## gas-phase dissociative ionization e⁻ + CoCp(C2H4) → Co(C2H4) + Cp⁺ + 2 e⁻
r²SCAN-D4//ωB97X-D3(BJ) results
remark: not checked against measurements; a ground state's spin is unsure
thermochemical threshold Eth(0 K): 12.17 eV

## gas-phase dissociative ionization e⁻ + TiCl3(OiPr) → TiCl3⁺ + OiPr + 2 e⁻
B2GP-PLYP-D3(BJ)//ωB97X-D3(BJ) results
remark: not checked against measurements
thermochemical threshold Eth(0 K): 13.21 eV

## electron-impact fragmentation of ZrF3(OH) gas into the positive ion ZrF3⁺ and the negative ion OH⁻
CCSD(T)//ωB97X-D3(BJ) results
remark: not checked against measurements
thermochemical threshold Eth(0 K): 11.75 eV

## gas-phase dissociative ionization e⁻ + ZrCl4(NHMe2) → ZrCl3(NHMe2)⁺ + Cl + 2 e⁻
PBE0-D3(BJ)//ωB97X-D3(BJ) results
remark: not checked against measurements
thermochemical threshold Eth(0 K): 10.57 eV

## gas-phase dissociative electron attachment e⁻ + YCl3(NCMe) → YCl2(NCMe)⁻ (rearranged) + Cl, NCMe: acetonitrile
ωB97M-V//ωB97X-D3(BJ) results
remark: not checked against measurements
thermochemical threshold Eth(0 K): 1.67 eV

## gas-phase ion-pair process e + GeH2Br → GeH2⁺ + Br⁻ + e with the cation as an ion–neutral complex
PBE0-D3(BJ)//ωB97X-D3(BJ) results
remark: not checked against measurements
thermochemical threshold Eth(0 K): 8.14 eV

## gas-phase dissociative electron attachment e⁻ + InMe3(OMe2) → InMe2(OMe2) + CH3⁻
ωB97M-V//ωB97X-D3(BJ) results
remark: not checked against measurements
thermochemical threshold Eth(0 K): 2.80 eV

## the gas-phase dissociative electron attachment e⁻ + ZrCp(NMe2)3 → Zr(NMe2)3 + Cp⁻
B2GP-PLYP-D3(BJ)//ωB97X-D3(BJ) results
remark: not checked against measurements
thermochemical threshold Eth(0 K): 2.48 eV

## e + CF3CHFCF3 → F + CF3CHFCF2+ + 2e (dissociative ionization, gas phase), parent molecule: 1,1,1,2,3,3,3-heptafluoropropane
ωB97M-V//ωB97X-D3(BJ) results
thermochemical threshold Eth(0 K): 13.93 eV

## gas-phase dissociative ionization e⁻ + ZnMe(vinyl) → ZnMe + C2H3⁺ + 2 e⁻
ωB97M-V//ωB97X-D3(BJ) results
remark: not checked against measurements
thermochemical threshold Eth(0 K): 11.95 eV

## the gas-phase ion-pair formation e⁻ + HfF4 → HfF3⁺ + F⁻ + e⁻
ωB97M-V//ωB97X-D3(BJ) results
remark: not checked against measurements
thermochemical threshold Eth(0 K): 11.60 eV

## gas-phase reaction e + IrO → O⁺ + Ir + 2e
ωB97M-V//ωB97X-D3(BJ) results
remark: not checked against measurements; includes a large, rough spin-orbit shift; a ground state's spin is unsure
thermochemical threshold Eth(0 K): 18.33 eV

## process Mo(O)HCl(g) + e⁻ → MoHCl⁺(g, rearranged) + O(g) + 2e⁻
CCSD(T)//ωB97X-D3(BJ) results
remark: not checked against measurements; a large triples correction
thermochemical threshold Eth(0 K): 14.90 eV

## gas-phase dissociative electron attachment e⁻ + TaCl3(OiPr) → TaCl3⁻ + OiPr
r²SCAN-D4//ωB97X-D3(BJ) results
remark: not checked against measurements; a ground state's spin is unsure
thermochemical threshold Eth(0 K): 3.29 eV

## the gas-phase dissociative electron attachment e⁻ + Al(C5Me5)Me2 → Al(C5Me5)Me⁻ (rearranged) + CH3
ωB97M-V//ωB97X-D3(BJ) results
remark: not checked against measurements
thermochemical threshold Eth(0 K): 2.47 eV

## gas-phase dissociative ionization e⁻ + Ni(CO)2(thf) → Ni(CO)2⁺ + THF + 2 e⁻, thf: tetrahydrofuran
B2GP-PLYP-D3(BJ)//ωB97X-D3(BJ) results
remark: not checked against measurements; the double hybrid and the other functionals disagree
thermochemical threshold Eth(0 K): 10.12 eV